Computed values

Within HSE06, Sr5O2(AsO4)2 (P4212) is found to have a formation energy per atom of -2.35 eV/atom.